DFT-LDA predicts that a (11$\bar{2}$0)-cut slab of TiV$_{2}$C$_{2}$ (approximately 7 Å thick, indexed in the ordered unit cell, with Cr on the outermost Ti sites) has a magnetic moment of 0.13 μB per atom.
GGA-PBEsol gives RhPd4Ni4 (space group I4/mmm) a magnetic moment of 0.60 μB per atom.
PBEsol+SOC predicts that monoclinic YbFeGe (space group C2/m, monoclinic) (remark: 4f moments left out) has a magnetic moment of 0.34 μB per atom.
r2SCAN+rVV10 predicts that the (110) face of cubic K$_{3}$CrH$_{6}$ (space group Fm$\bar{3}$m, cubic) (thickness t = 8.9 Å) has a magnetic moment of 0.30 μB per atom.
BEEF-vdW gives orthorhombic VGaO$_{3}$ (space group Cmcm, orthorhombic) (remark: not the ground state) a magnetic moment of 0.40 μB per atom.
GGA-PBEsol gives the (010) face of orthorhombic RuNi$_{5}$ (space group Pmmn, orthorhombic) (thickness t = 11.2 Å) a magnetic moment of 0.22 μB per atom.
SCAN+rVV10 predicts that the (100) face of orthorhombic MnFe$_{3}$Co (space group Imm2, orthorhombic) (thickness t = 6.0 Å) has a magnetic moment of 2.73 μB per atom.
GGA-PBEsol gives tetragonal Hf$_{5}$Fe$_{4}$Ga (space group P4/mmm, tetragonal) a magnetic moment of 0.10 μB per atom.
DFT-LDA gives orthorhombic FeCoB$_{2}$ (space group Amm2, orthorhombic) a magnetic moment of 0.13 μB per atom.
PBEsol+SOC predicts that a (001)-cut slab of Cr$_{2}$TeO$_{6}$ (thickness ≈ 9 Å) has a magnetic moment of 0.44 μB per atom.
r²SCAN predicts that tetragonal Pt$_{2}$Ni$_{5}$ (space group I4/mmm, tetragonal) has a magnetic moment of 0.60 μB per atom.
DFT-LDA predicts that the (10-10) surface of Ni5Al (space group P-62m) (14.9 Å film) has a magnetic moment of 0.19 μB per atom.
AM05 gives the (110) surface of TiTcCoSn (space group F-43m) (4.3 Å film) a magnetic moment of 0.11 μB per atom.
GGA-PBEsol predicts that Fe2Ir2O7 (space group Fd-3m) (remark: not the ground state) has a magnetic moment of 0.67 μB per atom.
GGA-PBEsol predicts that the (110) face of cubic LiBa$_{2}$RuO$_{6}$ (space group Fm$\bar{3}$m, cubic) (thickness t = 8.5 Å) has a magnetic moment of 0.02 μB per atom.
GGA-PBEsol gives orthorhombic CrCo$_{5}$ (space group Amm2, orthorhombic) (remark: doubtful) a magnetic moment of 0.75 μB per atom.
optB86b-vdW gives the (001) face of tetragonal ScMnGe (space group P4/nmm, tetragonal) (thickness t = 20.2 Å) a magnetic moment of 0.70 μB per atom.
DFT-LDA predicts that rhombohedral NiGaSnSiO$_{6}$ (space group R3, rhombohedral) has a magnetic moment of 0.18 μB per atom.
HSE06+D3 predicts that a two-dimensional (2D) nanosheet of CdI2-type VBr$_{2}$ (4-layer) (remark: not the ground state) has a magnetic moment of 1.00 μB per atom.
r²SCAN gives NiCo3 (space group Pm-3m) a magnetic moment of 1.55 μB per atom.
HSE gives the (111) face of cubic RhNi$_{3}$ (space group Pm$\bar{3}$m, cubic) (thickness t = 6.2 Å) a magnetic moment of 1.03 μB per atom.
HSE predicts that a (010)-cut slab of CdNiF$_{4}$ (approximately 10 Å in thickness, {110}-oriented in the parent tetragonal frame, hydrogen in place of the outermost fluorine) has a magnetic moment of 0.33 μB per atom.
GGA-PBEsol gives the (111) face of cubic WFe$_{3}$ (space group Pm$\bar{3}$m, cubic) (thickness t = 6.2 Å) a magnetic moment of 0.79 μB per atom.
HSE predicts that tetragonal CrW$_{5}$Pt$_{2}$ (space group P$\bar{4}$m2, tetragonal) has a magnetic moment of 0.39 μB per atom.